First-principles data

When LaNi5P3 (Cmcm) is calculated with r2SCAN, the CIELAB lightness L* is 75, the a* coordinate in CIELAB color space is 2, the CIELAB b* is 6 and the metric chroma C*ab is 6.
When tetragonal Ba₂Pt₄GaGe₃ (P-4m2) is calculated with r2SCAN, the CIELAB lightness L* is 80, the a* coordinate in CIELAB color space is -3, the CIELAB b* is 11 and the metric chroma C*ab is 11.
When PrOs2 (Fd-3m) is calculated with r2SCAN, the CIELAB lightness L* is 85, the a* coordinate in CIELAB color space is 5, the CIELAB b* is -2 and the metric chroma C*ab is 6.
We ran r2SCAN on Y5S6 (C2/m) and found that its CIELAB lightness L* is 50, its a* coordinate in CIELAB color space is 43, its CIELAB b* is 34 and its metric chroma C*ab is 55.
We ran r2SCAN on monoclinic SrLaN₄ (C2) and found that its CIELAB lightness L* is 79, its a* coordinate in CIELAB color space is 3, its CIELAB b* is 22 and its metric chroma C*ab is 22.
We ran r2SCAN+U+rVV10 on rhombohedral HgMnF₂ (R-3m) and found that its CIELAB lightness L* is 65, its a* coordinate in CIELAB color space is 0.00, its CIELAB b* is 1 and its metric chroma C*ab is 1.
We ran r2SCAN on LiPaAsO (P4/nmm) and found that its CIELAB lightness L* is 64, its a* coordinate in CIELAB color space is -3, its CIELAB b* is -6 and its metric chroma C*ab is 7.
When monoclinic YSc₅P₆ (C2/m) is calculated with r2SCAN, the CIELAB lightness L* is 70, the a* coordinate in CIELAB color space is 1, the CIELAB b* is 1 and the metric chroma C*ab is 2.
When monoclinic Pd₂PtAg₆ (C2/m) is calculated with r2SCAN, the CIELAB lightness L* is 81, the a* coordinate in CIELAB color space is 0.00, the CIELAB b* is 5 and the metric chroma C*ab is 5.
We ran r2SCAN on CdMo6Se8 (R-3) and found that its CIELAB lightness L* is 72, its a* coordinate in CIELAB color space is -2, its CIELAB b* is 5 and its metric chroma C*ab is 5.
We ran r2SCAN on cubic V₆NiPt (Pm-3) and found that its CIELAB lightness L* is 86, its a* coordinate in CIELAB color space is -1, its CIELAB b* is 7 and its metric chroma C*ab is 7.
We ran r2SCAN on orthorhombic Sc₆MgZn₅ (Immm) and found that its CIELAB lightness L* is 76, its a* coordinate in CIELAB color space is 0.00, its CIELAB b* is 1 and its metric chroma C*ab is 1.